Calculated properties

cadmium(II) oxide (CdO) (Fm-3m), Cu atom occupying a Cd lattice site, sublattice concentration 1/16 by r2SCAN → substitution energy 1.8 eV
SrMgZnAuGa2 (C2/m) by PBEsol → volume 21 Å³ per atom
Co2AgAl2 (R3m), Ga atom occupying an Al lattice site (next to 3 Ag, 6 Al and 3 Co), sublattice concentration 1/14 by PBEsol+DMFT → largest lasting moment of a d shell in the paramagnet 0.691 μB, largest instantaneous moment of a d shell 1.554 μB
HfSn2S2Se4, 2D sheet by HSE06 → calculated widest gap near the Fermi level 1.131 eV, calculated gap between filled and empty levels 1.131 eV
Ta3W3S6SbTe5 (Cm), far pair by LDA → density of states within about 0.4 eV of the Fermi level 0.507 states/eV per atom
Rb2PbTe2 (Ibam), neutral Te monovacancy, 30-atom cell, chemical potentials of the pure elements by LDA (remark: doubtful: it includes the strain energy of another functional's geometry) → formation energy 1.9 eV
Pt4NiAl5 (Cmmm) by HSE06 → calculated band gap 0.0 eV
Zr2TiS6, neutral S monovacancy (next to 2 Ti and 1 Zr) in a sheet, simulation box of 27 atoms by PBEsol → calculated widest gap near the Fermi level 0.922 eV, calculated gap between filled and empty levels 0.000 eV
Sc4CSb2 (I4/mmm), Sn substituting for Sb, 1 in 10 by BEEF-vdW → density of states within about 0.4 eV of the Fermi level 0.744 states/eV per atom
BaScB2O6 (R-3), neutral Sc on the Ba site, simulation box of 40 atoms by SCAN+rVV10 → density of states within about 0.4 eV of the Fermi level 0.504 states/eV per atom
Nb4N5 (I4/m), Na atom occupying a Nb lattice site, 25% Na doping by HSEsol → density of states within about 0.4 eV of the Fermi level 0.081 states/eV per atom
MgCd5S6 (R3), neutral Cd interstitial, 24-atom cell, chemical potentials of the pure elements by r²SCAN+D3(BJ) → formation energy 2.4 eV